Computed values

According to MS0, Se-site I (site 3 of 3) in MoSSe (space group P3m1) (1/12 substitution) (remark: doubtful: it includes the strain energy of another functional's geometry) has a substitution energy E_sub of 1.9 eV.

According to GGA-PBEsol, Au-site Zn in LaAuCuGa2 (space group Cmme) (1/6 substitution) has a substitution energy E_sub of 0.3 eV.

At the optB88-vdW level, Bi-site Pb in Sc4C2Bi (space group R-3m) (1/4 substitution) (remark: doubtful: it includes the strain energy of another functional's geometry) shows a substitution energy E_sub of 0.1 eV.

According to r²SCAN+SOC, Ta-site Al in tantalum diboride (TaB2) (space group P-3m1) (1/18 substitution) has a substitution energy E_sub of 2.0 eV.

At the SCAN+rVV10 level, Sb-site S (site 3 of 3) in Ga7AsSb6 (space group Imm2) (1/12 substitution) (remark: doubtful: it includes the strain energy of another functional's geometry) shows a substitution energy E_sub of -0.2 eV.

According to LDA, Cu substituting for Pt (next to 2 Pt, 4 Si, 4 Ti and 2 Zr) in ZrTiPt2Si2 (space group Pmc21) (1 in 8) (remark: doubtful: it includes the strain energy of another functional's geometry) has a substitution energy E_sub of 1.6 eV.

According to PET-MAD-S 1.6 (machine-learned potential), Hg substituting for Al in Ca2Ni3AlSi4 (space group P-4m2) (1 in 4) has a substitution energy E_sub of 1.4 eV.

At the r²SCAN level, Au substituting for Pd in PdF4 (space group I41md) (1 in 8) shows a substitution energy E_sub of 2.1 eV.

According to GGA-PBEsol, O-site N in La3SnO (space group R-3m) (1/7 substitution) has a substitution energy E_sub of 2.6 eV.

According to HSE, Pb substituting for Ga in Mg2RhGa (space group P63/mmc) (1 in 8) (remark: doubtful: it includes the strain energy of another functional's geometry) has a substitution energy E_sub of 0.9 eV.

According to vdW-DF-C09, C substituting for N in Ga5NPAs3 (space group Imm2) (1 in 5) (remark: doubtful: it includes the strain energy of another functional's geometry) has a substitution energy E_sub of 2.5 eV.

At the r²SCAN level, Ti-site Ca in tetragonal strontium titanium trioxide (1/8 substitution) shows a substitution energy E_sub of 7.3 eV.

According to PET-OMat-S+D3(BJ) (machine-learned potential), Se-site As in Zn2OSe (space group I-42d) (1/8 substitution) has a substitution energy E_sub of 1.9 eV.

According to PET-OMat-S (machine-learned potential), Pb substituting for Sn in TaSn2 (space group P3212) (1 in 18) has a substitution energy E_sub of 0.9 eV.

At the MACE-MPA-0 (machine-learned potential) level, Pd-site As in TiPd2 (space group I4/mmm) (1/18 substitution) shows a substitution energy E_sub of 0.0 eV.

At the r²SCAN level, N-site C (site 1 of 2) in Al4N3P (space group Cmc21) (1/18 substitution) shows a substitution energy E_sub of 3.7 eV.

According to r²SCAN, Ni-site Mn in Zr4NiGa (space group I422) (1/4 substitution) (remark: doubtful) has a substitution energy E_sub of 0.7 eV.

According to r²SCAN, In substituting for Si (5-fold site) in Ca2Zn4GeSi3 (space group C222) (1 in 9) has a substitution energy E_sub of 0.5 eV.

At the r²SCAN+rVV10 level, Se substituting for S in Ag4TeO4S (space group P213) (1 in 4) shows a substitution energy E_sub of 3.3 eV.

According to r²SCAN, In-site Zn in Au5InGe (space group P4/mmm) (1/4 substitution) has a substitution energy E_sub of 0.1 eV.

At the r²SCAN+rVV10 level, Ni-site Ag in Ti2Pt2NiCuAl2 (space group P-4m2) (1/4 substitution) shows a substitution energy E_sub of 1.0 eV.

At the PET-OMat-S (machine-learned potential) level, Zn-site Cu (8-fold site) in Sr2Ag4Zn3In (space group C222) (1/9 substitution) shows a substitution energy E_sub of 0.4 eV.

At the BEEF-vdW level, Ni-site Pd (next to 3 Cr and 9 Ni) in CrNi5 (space group P-62m) (1/30 substitution) (remark: doubtful: it includes the strain energy of another functional's geometry) shows a substitution energy E_sub of 0.3 eV.

According to GGA-PBEsol, Ir-site Au (site 1 of 2) in TaIr (space group Pmma) (1/12 substitution) has a substitution energy E_sub of 1.1 eV.